formula & space group & case & theory & remark & result \\
\hline
hydroxylated alpha-phase Al$_{2}$O$_{3}$ (0001) with 15.3 × 10¹⁴ bridging OH groups per cm² & - & C atom (in a molecule with no bond to the surface; bonded to H, 2 C and Ru; one of 4 alike) of intact adsorbed tricarbonyl(1,3-cyclohexadiene)ruthenium, θ = 0.73 nm⁻² & r²SCAN on r²SCAN+rVV10 geometries & - & atoms-in-molecules (AIM) charge on C in the ground state -0.10 e; final-state partial charge on C from Bader analysis, including the charge of the core hole -1.15 e; increase in the adsorbate's Bader electron population with the core hole (an overestimate of the charge transfer) 0.06; full span of initial-state C 1s XPS shifts within the set of like atoms (highest − lowest) 0.32 eV \\
wurtzite GaN & P6$_{3}$mc & Cd–Mn defect pair (Cd$_{\mathrm{Ga}}$–Mn$_{\mathrm{Ga}}$), charge +1, spin 1, about Cs symmetry, nucleus: Ga with 4 N at 1.92 to 2.03 Å, 3.2 Å from the atom with the most spin, mean of 2 alike & PBEsol on HSE06 geometries & - & e²qQ/h for ⁶⁹Ga 24.3 MHz; net spin within the atom's Voronoi cell 0.010 electrons \\
monoclinic ZrO2 & P21/c & Ca on Zr's site next to Si on Zr's site, charge -2, C1 symmetry, local vibrational mode: the 3rd highest of 3 & r²SCAN & its lab check passed, but had no case like this; may lie within the host's longitudinal optical band & harmonic vibrational frequency 823 1/cm; harmonic LVM frequency ω with ³⁰Si instead of ²⁸Si as the defect Si atom 816 1/cm \\
aminated monoclinic HfO$_{2}$(001) slab with 3.8 NH$_{2}$ and 3.8 OH per nm², both in bridge sites & - & O atom (in OH; bonded to H, and to 2 Hf of the surface) of reacted H2O (split into OH (on Hf) and H (on N)), θ = 0.95 nm⁻² & r²SCAN on r²SCAN+rVV10 geometries & the surface is metastable, as it has a lower form; other products may be lower & atoms-in-molecules (AIM) charge on O in the ground state -1.29 e; final-state partial charge on O from Bader analysis, including the charge of the core hole -0.79 e; increase in the adsorbate's Bader electron population with the core hole (an overestimate of the charge transfer) 0.31 \\
aqueous [Ni(C2H8N2)3]²⁺ & - & octahedral, triplet, ligand bound by 6 amine N; ligand, in any protonation state: ethylenediamine & ωB97M-V/SMD//B3LYP-D4 with 12 explicit outer waters & - & combined IAO charge of all outer-sphere H2O molecules 0.12 e \\
the gas-phase abstraction Mo(PhMe)2 + H → Mo(cyclo[C(CH2)CHCHCHCHCH])(PhMe) + H2 & - & - & ωB97M-V//ωB97X-D3(BJ) & this method missed its lab check on activation energies & activation enthalpy at 298 K relative to the separated reactants on the doublet surface 32.1 kJ/mol \\
a-WO$_{3}$ & - & reaction W-O + NH3 → W-NH2 + H-O of one molecule with one W-O bond, single reaction site picked for a low TS: breaking bond 1.94 Å, first shell of attacked W 5 O, first shell of leaving O 2 W, angle at leaving atom 105° & r²SCAN on r²SCAN+rVV10 geometries & barely checked against measurements; a learned potential made the glass; other bonds change too; its cells are open ones, with large voids; probably about 0.2 eV too low, to judge by coupled cluster on molecules; the search is unsure in glasses with a metal & energy barrier relative to the most stable pre-reaction complex at the bond 1.14 eV \\
free-standing (001) slab of monoclinic (P21/c) ZrO$_{2}$ with 6 cation layers & - & bare 2×1 supercell of 54 Å² with 1 Sn substituting for Zr, dopants at mid-film & r²SCAN on r²SCAN+rVV10 geometries & not checked against measurements & solution energy (taking up rutile SnO2 and giving off monoclinic ZrO2) 0.362 eV per Sn; unsigned change in vacuum-level step relative to the undoped film 0.20 eV \\
an O vacancy with 2 N in place of 2 O beside it near the interface of orthorhombic Hf0.5Zr0.5O2(100) on amorphous SiO2 & - & 0.7 Å into the orthorhombic Hf0.5Zr0.5O2 from interface 1 & HSE & one site in one model; a lower state of another sort isn't counted; involves a charge at which two N have bonded as N2 or its anion; the defect moves or rebonds away from this site; includes a wider rearrangement of the stack; not checked against measurements & passivation reaction energy (negative if exothermic) exchanging atoms with N2 molecules and O2 molecules (Fermi level at mid-gap of orthorhombic Hf0.5Zr0.5O2) 6.32 eV \\
h-BN & P6$_{3}$/mmc & B–vacancy defect pair (B$_{\mathrm{N}}$–V$_{\mathrm{N}}$), at the measured lattice, charge 0, spin 1/2, about Cs symmetry, nucleus: B with 2 N at 1.43 to 1.44 Å and 1 B at 1.58 Å, 1.58 Å from the atom with the most spin & HSE & - & e²qQ/h for ¹¹B 4.68 MHz; asymmetry parameter η 0.62; net spin within the atom's Voronoi cell 0.052 electrons; spin-up minus spin-down s occupation in the atom's PAW sphere -0.002 electrons; N$_{p}$↑ − N$_{p}$↓ in the atom's PAW sphere 0.013 electrons \\
HF-mediated cleavage, with HCl, of the Si–N bond in the SiO_xN_y cluster Si(OSiH$_{3}$)$_{2}$(NH$_{2}$)–NHSiH$_{3}$ in aqueous solution & - & 3 extra explicit H2O, [preassociated etchant] = 1 M, associative mechanism & ωB97M-V/SMD//B3LYP-D4 & this method missed its lab check; probably overstates the barrier, as another protonated group would leave first; another path, with a much lower barrier, may be taken instead; ωB97M-V's Si-N barriers are far below those from measured etch rates & gas-phase electronic contribution to the activation free energy at 25 °C 64.7 kJ/mol; continuum solvation contribution to ΔG‡ at 25 °C -14.1 kJ/mol; zero-point component ΔE$_{ZPE}$ of the Gibbs activation energy at 25 °C -11.6 kJ/mol; ΔH$_{therm}$ contribution to ΔG‡(25 °C) 2.5 kJ/mol; entropy term (-TΔS) of the free energy barrier at 25 °C -7.7 kJ/mol \\
amorphous oxide with a metal composition of In:Ga:Zn = 3:2:1 & - & O atom (bonded to 1 In and 2 Ga; 2.80 Å from the defect) at interstitial H (charge -1; as a hydroxyl; nearest metals Ga at 2.3 Å, Zn at 2.6 Å, In at 2.7 Å, Ga at 2.7 Å and Ga at 3.0 Å) & LAK on r²SCAN geometries & such values missed their lab check; a learned potential made the glass; it may ionize in a larger cell; metals trap two of the electrons, and in HSE06 such forms are almost never as stable as charge +1 & ¹⁷O quadrupole coupling constant (C_Q) 4.97 MHz \\